Calculated properties

1. gas-phase EI fragmentation pathway CF$_{3}$NO + e⁻ → CF$_{2}$NO + F⁺ + 2e⁻, parent molecule: trifluoronitrosomethane: ωB97M-V//ωB97X-D3(BJ) thermochemical threshold energy at 0 K 21.72 eV
2. *MoOCl$_{4}$ → *MoCl$_{4}$ + *O on Mo(110) predosed with chlorine to 8.0 atoms nm⁻², slab cell with a surface area of 1.12 nm²: harmonic transition-state theory on optB88-vdW//rev-vdW-DF2 (remark: the same calculation in rev-vdW-DF2 missed its lab check on clean surfaces' barriers; the layer rearranges into a higher form than its reference, and a lower one may exist; any barrier to entering the layer is left out; may be too fast, as any rise to the separated fragments isn't counted) log10 of the reaction probability per collision from the gas (300 °C, if the layer doesn't block it) 0.0
3. β-gallium sesquioxide, nickel in an interstitial position: HSE06 (remark: a lower state may be missing; less sure for a partly filled d or f shell; the host's gap may be too narrow; this method missed its lab check) transition level above valence band (+2/+1) 2.62 eV, transition level below conduction band (+2/+1) 1.60 eV, transition level above valence band (+1/0) 3.95 eV, transition level below conduction band (+1/0) 0.28 eV
4. Nb5Pt3O (space group P63/mcm), r2SCAN structure: r²SCAN ballistic conductance per area (across the (0001) plane) 0.524 ×10¹⁵ S/m², ballistic conductance per area (across the (10-10) plane) 0.303 ×10¹⁵ S/m², ballistic conductance per area (across the (11-20) plane) 0.306 ×10¹⁵ S/m², ballistic conductance per area (across the (10-11) plane) 0.477 ×10¹⁵ S/m²
5. amorphous HfO$_{2}$ with 6.7×10¹⁴ OH/cm², (cyclopentadienyl)tris(dimethylamido)hafnium adsorbed on a full inhibitor layer of butylphosphonic acid (bound by BuPO3H2 + OH* → PC4H10O3* + H2O; 3.3 per nm²), in-plane cell area 1.19 nm²: transition-state theory on optB88-vdW//r2SCAN+rVV10 (remark: not checked against measurements; one patch of a glass that a learned potential made; with estimated vibrations) Arrhenius activation energy of molecular desorption (250 °C) 1.03 eV, log10 of the rate constant of molecular desorption in s⁻¹ (150 °C) 6.9, log10 of the rate constant of molecular desorption in s⁻¹ (250 °C) 9.2, log10 of the rate constant of molecular desorption in s⁻¹ (350 °C) 10.8
6. reaction TaCp(CO)4* → Ta(CO)4* + (Cp)* on Si-terminated TaSi2(10-12): rev-vdW-DF2 (remark: this method puts whole depositions too far uphill; the surface itself rearranges) reaction energy (each species adsorbed separately) -0.63 eV
7. the gas-phase dissociative electron attachment e⁻ + IrCl(CO)2 → Ir(CO)2 + Cl⁻: r2SCAN-D4//ωB97X-D3(BJ) (remark: not checked against measurements) thermochemical threshold energy at 0 K 0.61 eV
8. reaction Ta((CH3)3CN)(N(CH3)2)2* → Ta(N(CH3)2)2* + (CH3)3CN* on N-terminated ε-TaN(10-11): r2SCAN+rVV10//rev-vdW-DF2 (remark: this method puts whole depositions too far uphill) reaction energy (each species adsorbed separately) 0.06 eV
9. electron-impact dissociative attachment of CHFClBr gas forming CHFCl and Br⁻: PBE0-D3(BJ)//ωB97X-D3(BJ) (remark: not checked against measurements) thermochemical threshold energy at 0 K -0.58 eV
10. gas-phase reaction Se(NEtMe)2 → Se(NHMe)(NEtMe) + C2H4: ωB97M-V//PBE0-D3(BJ) (remark: not checked against measurements) activation enthalpy at 298 K (one step) 273.2 kJ/mol, Gibbs energy of activation at 298 K and 1 bar (one step) 275 kJ/mol, Gibbs energy of activation at 500 K and 1 bar (one step) 275 kJ/mol, Gibbs energy of activation at 700 K and 1 bar (one step) 275 kJ/mol
11. OH-covered SiO$_{2}$ (101) surface (α-cristobalite model) with 4.9 (Si-O)3Si-OH groups per nm², etch step (*O)3SiF + HF(g) + H2O(g) → (*O)2SiF2 + *OH + H2O(g) (HF breaking the Si-O back bond, with H2O as the proton's relay), 1.63 nm² slab cell: HSE06-D3(BJ)//r2SCAN+rVV10 (remark: not checked against measurements; a better way to the gas may need less) desorption energy of the gaseous product 0.50 eV
12. H/Si(100)-(2×1) (1 H per dimer atom, then H → F at 5.1 nm⁻²), recoil ejection of SiF from the surface, single trajectory, recoil energy 8.61 eV, whole SiF group kicked along the outward surface normal, 3 Si–Si bonds to the surface, group's Si atom 1.52 Å below the topmost atom, 1.18 nm² cell, 0 K: r2SCAN molecular dynamics kinetic energy of the SiF along the normal (at 8.8 fs) 7.66 eV, kinetic energy of the SiF along the normal (at 19.3 fs) 5.40 eV, kinetic energy of the SiF along the normal (at 29.8 fs) 3.62 eV, kinetic energy of the SiF along the normal (at 44.8 fs) 2.60 eV, kinetic energy of the SiF along the normal (at 61.3 fs) 2.07 eV, kinetic energy of the SiF along the normal (at 79.3 fs) 1.54 eV
13. a single Ir adatom on Cu(110) under 1.5% of biaxial tension: transition-state theory on PBEsol with r2SCAN+rVV10's prefactor (remark: not checked against measurements; the adatom is metastable, as it's lower once it enters or rearranges the surface; the prefactor is assumed, and may be tenfold off) rate per path of exchange with a surface atom (25 °C) 7.6e+06 s⁻¹, rate per path of exchange with a surface atom (100 °C) 9.3e+07 s⁻¹, rate per path of exchange with a surface atom (250 °C) 1.6e+09 s⁻¹, rate per path of exchange with a surface atom (400 °C) 8e+09 s⁻¹
14. bare W(110) surface, reaction [C5H13O2Si]* + Mo(CO)6 → [C5H13O2Si]Mo(CO)5* + CO at a full inhibitor layer of trimethoxy(propyl)silane (bound by Si(nPr)(OMe)3 → SiC5H13O2* + CH2O* + ½ H2; 2.0 per nm²), 1.48 nm² supercell, gas pressure 10 Pa: transition-state theory on r2SCAN+rVV10 (remark: not checked against measurements; an unconfirmed saddle; the separated products may be too high; with estimated vibrations) log10 of the net rate per site in s⁻¹, ignoring competing reactions (150 °C) -15.4, log10 of the net rate per site in s⁻¹, ignoring competing reactions (250 °C) -13.0, log10 of the net rate per site in s⁻¹, ignoring competing reactions (350 °C) -11.3
15. pristine Al(111), W atom (in F5W; bonded to 5 F, and to 2 Al of the surface) of reacted WF6 (split into F5W (on Al) and F (on Al)), adsorbed at an areal density of 0.91/nm²: r2SCAN ΔSCF on r2SCAN+rVV10 geometries (remark: not checked against measurements; other products may be lower; less sure for a transition metal in a compound) core-level W 4f7/2 binding-energy shift (relative to W bonded to 6 F in gaseous WF6, after adding the adsorbate-free surface's work function) -8.81 eV, initial-state part of the W 4f7/2 shift (relative to W bonded to 6 F in gaseous WF6, after adding the adsorbate-free surface's work function) -4.14 eV, final-state (screening) part of the W 4f7/2 shift (relative to W bonded to 6 F in gaseous WF6, after adding the adsorbate-free surface's work function) -4.67 eV
16. amorphous Ga-Zn-O with Ga:Zn = 1:1, H atom (neighbours Zn at 1.76 Å (which has 4 O), Zn at 1.89 Å (4 O); nearest O at 2.27 and 2.30 Å) with the most spin in its sphere at interstitial H (charge 0; as H on metal; nearest metals Zn at 1.8 Å, Zn at 1.9 Å, Ga at 2.5 Å, Ga at 3.2 Å and Zn at 3.5 Å): r²SCAN (remark: a learned potential made the glass; the structure isn't a minimum in HSE06; this form is never the stable one in HSE06) isotropic ¹H hyperfine coupling 814 MHz, principal ¹H hyperfine value (smallest in size) 811 MHz, principal ¹H hyperfine value (middle in size) 814 MHz, principal ¹H hyperfine value (largest in size) 816 MHz
17. GaN (gallium mononitride), oxygen in an interstitial position, neutral defects at 1e20 cm⁻³: r2SCAN + T-matrix and Boltzmann transport (remark: this method missed its lab check; rough, as an atom is too loosely held to be harmonic) mean phonon-defect scattering rate from the force-constant change alone (1 THz) 0.53 ns⁻¹, mean phonon-defect scattering rate from the force-constant change alone (1.5 THz) 3.6 ns⁻¹, mean phonon-defect scattering rate from the force-constant change alone (2 THz) 18 ns⁻¹, mean phonon-defect scattering rate from the force-constant change alone (3 THz) 94 ns⁻¹, mean phonon-defect scattering rate from the force-constant change alone (4 THz) 57 ns⁻¹, mean phonon-defect scattering rate from the force-constant change alone (6 THz) 32 ns⁻¹
18. dissociation of adsorbed CCCC to adsorbed CCC and C on the Si termination of PtSi(011) (cell with b < a < c): rev-vdW-DF2 (remark: not checked against measurements; the surface itself rearranges) reaction energy (each species adsorbed separately) 2.14 eV
19. F occupying the oxygen site in underdense a-InGaZnO$_{4}$ (ρ = 5.53 g cm⁻³), oxygen position formerly bound to one zinc (1.96 Å) and two indium atoms (2.05, 2.07 Å): DD-PBE0 (remark: a learned potential made the glass; not checked against measurements; one site in one model) reaction energy of filling the O vacancy (negative if favourable) (from ½F2, charge 0 when empty and +1 when filled, Fermi level at the conduction band minimum) -3.85 eV, reaction energy of filling the O vacancy (negative if favourable) (from ½F2, charge +2 when empty and +1 when filled, Fermi level at the conduction band minimum) -5.72 eV
20. wurtzite Ga$_{0.750}$Sc$_{0.250}$N, 180° domain wall, (21-30) wall plane, an IDB* broken by a kink at every 2.5 cells, which steps forward by shifting these kinks along, for one random draw of 216 sites with no configurational averaging: r2SCAN on r2SCAN+rVV10 geometries (remark: not checked against measurements) wall energy 269 mJ/m²
21. the third transition state in the aqueous cleavage of the Ge-O bond of Ge(OH)3-OGe(OH)3 (a cluster model of GeO2) by NH2OH (by its O), 3 further explicit waters, etchant at 1 mol/L, associative path; at this point: Ge-O breaks: ωB97M-V/SMD//B3LYP-D4 Ge-O Wiberg bond order (bond to the leaving group) 0.16, intrinsic atomic orbital charge on the central Ge 1.74 e, intrinsic atomic orbital charge on the leaving O -0.83 e
22. diamond (carbon), magnesium in an interstitial position: r2SCAN with HSE06 band edges (remark: the carriers may be the host's own; a lower state may be missing; an unsure finite-size correction; such peaks were too low in GaN) emission peak if radiative (electron capture at charge +2) 1.81 eV
23. gas-phase bond cleavage in TeH(CF$_{3}$)⁻ yielding Te(CF$_{3}$) + H⁻: ωB97M-V//ωB97X-D3(BJ) (remark: not checked against measurements) dissociation energy at 0 K 2.60 eV
24. solid-state Hf(NO$_{3}$)$_{4}$, molecular crystal, space group P21/c, Z = 4 in the primitive cell, hypothetical structure based on the Ti analogue: r2SCAN+rVV10//rev-vdW-DF2 (remark: the same calculation in rev-vdW-DF2 missed its lab check on differences between like compounds; melting and decomposition are ignored) log10 of the vapor pressure in Pa (-25 °C) -4.3, log10 of the vapor pressure in Pa (25 °C) -0.9, log10 of the vapor pressure in Pa (75 °C) 1.5, sublimation temperature at a vapor pressure of 1 Torr 364 K